Pt(111)/w-Al0.67Sc0.33N(0001)/Pt(111) capacitor in short circuit, 8 cation planes thick, ordered alloy with zigzag chains of the rarer cation, at -2% biaxial strain, fcc Pt strained to fit the film, abrupt single-domain model, at the interface that the polarization points away from
functional: r²SCAN+rVV10
remark: not checked against measurements
areal number density of film N to electrode Pt contacts: 11.3 per nm²
length of the shortest contact between nitrogen in the film and platinum in the electrode: 2.08 angstrom
average N–Pt contact length (N in the film, Pt in the electrode): 2.11 angstrom
areal number density of film Sc to electrode Pt contacts: 15.1 per nm²
length of the shortest contact between scandium in the film and platinum in the electrode: 2.70 angstrom
average Sc–Pt contact length (Sc in the film, Pt in the electrode): 3.33 angstrom